Crystal & Symmetry & Method & Density of states N(E) averaged over approximately EF ± 0.4 eV [states/eV per atom] & Maximum atom-resolved spin moment [μ_B] \\
\hline
BaCoSi & P4/nmm, tetragonal & AM05 & 0.730 & 0.001 \\